{"formula": "gallium(III) arsenide (GaAs)", "case": "C–Ga defect pair (C(As)–Ga(As)), charge +1, Cs symmetry, local vibrational mode: the highest of 3", "xc": "PBEsol at r2SCAN's lattice", "remark": "the structure may be metastable in r2SCAN; the ground state's spin is unsure", "harmonic mode frequency ω (64-site supercell, Brillouin zone sampled at one point) [cm⁻¹]": 575}
{"formula": "α-cristobalite SiO2(101) with 4.9 single silanols per nm²", "case": "band of the twist of CH2 bonded to C and Mo (mixed with the rock of CH3 bonded to C; one mode per cell) at the reacting site after the step O-MoCl4* + BEt3 → O-MoEtCl3* + BEt2Cl (earlier: MoCl5 binds at O-H and loses Cl as HCl), 1.6 nm² cell", "xc": "GGA-PBEsol", "remark": "such values missed their lab check in r2SCAN+rVV10; the product may have lower forms", "wave number (harmonic) [cm⁻¹]": 841}
{"formula": "β-Si3N4(0001) with NH2 and NH coverages of 6.0 and 6.0 nm⁻²", "case": "band of the antisymmetric N-H stretch of hydrogen-bonded NH2 bonded to Hf and Si (one mode per cell) at the reacting site before the step N-HfCl3* + N2H4 → N-HfCl2(NHNH2)* + HCl (earlier: HfCl4 binds at N-H and loses Cl as HCl), A_cell = 1.5 nm²", "xc": "r2SCAN+rVV10", "remark": "such values missed their lab check in r2SCAN+rVV10", "wave number (harmonic) [cm⁻¹]": 3468, "harmonic wavenumber ν̃ of the deuterated analogue (D instead of H) [cm⁻¹]": 2549}
{"formula": "H-covered Si(001)-2×1", "case": "band of the Si-B stretch of BH2 bonded to two Si (the lower in wavenumber of 2 such; one mode per cell) at the reacting site after the step BH3(g) + H* → BH2* + H2(g) (at a surface Si atom), 2.4 nm² cell", "xc": "GGA-PBEsol", "remark": "other bonds also changed, which the equation doesn't show; the product may have lower forms", "wave number (harmonic) [cm⁻¹]": 487}
{"formula": "wurtzite GaN", "sg": "P63mc", "case": "In on Ga's site next to Si on Ga's site, charge +1, C1 symmetry, local vibrational mode: the 3rd highest of 7, mainly a stretch of N-Si", "xc": "r²SCAN", "remark": "may lie within the host's longitudinal optical band", "wave number within the harmonic approximation [cm⁻¹]": 774, "harmonic frequency with the defect's ²⁸Si replaced by ³⁰Si [cm⁻¹]": 770, "ν̃_harm (¹⁴N → ¹⁵N at an N 1.78 Å from the defect Si) [cm⁻¹]": 759}
{"formula": "hydroxylated (-111)-oriented monoclinic HfO2 surface with 2.3 × 10¹⁴ terminal and 2.3 × 10¹⁴ bridging OH per cm²", "case": "band of the skeletal bend at W bonded to five F and two O (mixed with the skeletal bend at Hf bonded to F and six O; one mode per cell) at the reacting site after the step O-H* + WF6 → O-WF5* + HF, A_cell = 1.3 nm²", "xc": "rev-vdW-DF2", "remark": "such values missed their lab check in r2SCAN+rVV10; other bonds also changed, which the equation doesn't show; the product may have lower forms; less sure, as it couples to atoms that were held", "wave number (harmonic) [cm⁻¹]": 307}
{"formula": "C-type yttrium(III) oxide", "case": "Si–O defect pair (Si(Y)–O(i)), charge -1, C1 symmetry, local vibrational mode: the 3rd highest of 5 found about its light atoms, mainly a stretch of O-Si", "xc": "HSE06 at r2SCAN's lattice", "remark": "its lab check passed, but had no case like this", "wave number within the harmonic approximation [cm⁻¹]": 877}
{"formula": "HfSiO4", "sg": "I41/amd", "case": "N on O's site next to P on Si's site, charge 0, Cs symmetry, local vibrational mode: the highest of 2, mainly a stretch of P-N", "xc": "HSE06 at r2SCAN's lattice", "remark": "its lab check passed, but had no case like this", "wave number within the harmonic approximation [cm⁻¹]": 1208}
{"formula": "alpha-Al2O3", "sg": "R-3c", "case": "C on O's site next to Hf on Al's site, charge 0, C1 symmetry, local vibrational mode: the only one", "xc": "r²SCAN", "remark": "its lab check passed, but had no case like this", "wave number within the harmonic approximation [cm⁻¹]": 951, "harmonic vibrational wavenumber after ¹²C → ¹³C isotopic substitution of the defect's C [cm⁻¹]": 924}
{"formula": "hydroxylated wurtzite ZnO(0001), with 5.6 bridging OH per nm²", "case": "band of the Hf-Cl stretch of Cl bonded to Hf (one mode per cell) at the reacting site after the step O-H* + HfCl4 → O-HfCl3* + HCl, 1.1 nm² cell", "xc": "r2SCAN+rVV10", "remark": "such values missed their lab check in r2SCAN+rVV10; the slab has an unscreened polarization field; the product may have lower forms", "wave number (harmonic) [cm⁻¹]": 373, "harmonic wavenumber ν̃ of the deuterated analogue (D instead of H) [cm⁻¹]": 373}
{"formula": "Mo(110) (clean)", "case": "band of the bend of CH bonded to two C and two Mo (mixed with the C-C stretch of CH bonded to two C and two Mo; the 6th highest in wavenumber of 7 such; 4 modes per cell) at the reacting site before the step C5H5* → C5H4* + H* (earlier: Cp is adsorbed alone), A_cell = 1.1 nm²", "xc": "GGA-PBEsol", "remark": "such values missed their lab check in r2SCAN+rVV10", "intensity-weighted centroid of the harmonic frequencies [cm⁻¹]": 872}
{"formula": "otherwise clean Si0.75Ge0.25(001)-2×1", "case": "band of the bend of SiH bonded to Ge and two Si (mixed with the bend of SiH bonded to three Si; 2 modes per cell) at the reacting site before the step H* + H* → H2(g) (at the two atoms of one dimer (Si-H and Si-H)), A_cell = 2.4 nm²", "xc": "r2SCAN+rVV10", "intensity-weighted centroid of the harmonic frequencies [cm⁻¹]": 613, "harmonic wavenumber ν̃ of the deuterated analogue (D instead of H) [cm⁻¹]": 457}
{"formula": "Ru(0001) (clean)", "case": "band of the W-F stretch of F bonded to W (one mode per cell) at the reacting site after the step WF6 → WF5* + F*, A_cell = 1.0 nm²", "xc": "rev-vdW-DF2", "remark": "such values missed their lab check in r2SCAN+rVV10; the product may have lower forms", "wave number (harmonic) [cm⁻¹]": 655}
{"formula": "bare Ir(111)", "case": "band of the antisymmetric deformation of CH3 bonded to Ir (2 modes per cell) at the reacting site before the step Me* → CH2* + H* (earlier: Me is adsorbed alone), 1.0 nm² cell", "xc": "rev-vdW-DF2", "remark": "such values missed their lab check in r2SCAN+rVV10", "intensity-weighted centroid of the harmonic frequencies [cm⁻¹]": 1379}
{"formula": "hydrogen-terminated germanium (111) with one hydrogen atom on every surface atom", "case": "loss peak (mostly the Ge-H stretch of GeH bonded to three Ge) in the infrared difference spectrum (after less before, reacting groups only, field normal to the surface, 20 cm-1 line width) of the step Ge-H* + SiMe3(NMe2) → Ge-SiMe3* + HNMe2, A_cell = 1.2 nm²", "xc": "r2SCAN+rVV10", "remark": "the product may have lower forms", "wave number (harmonic) [cm⁻¹]": 2050}
{"formula": "4H-silicon carbide", "sg": "P6_3mc, no. 186", "case": "Mg–vacancy defect pair (Mg(Si)–V(C)), 4H polytype, charge 0, Cs symmetry, local vibrational mode: the 3rd highest of 3, mostly of atoms other than the defect's Mg, in a phonon gap", "xc": "PBEsol at r2SCAN's lattice", "remark": "its lab check passed, but had no case like this", "wave number within the harmonic approximation [cm⁻¹]": 673}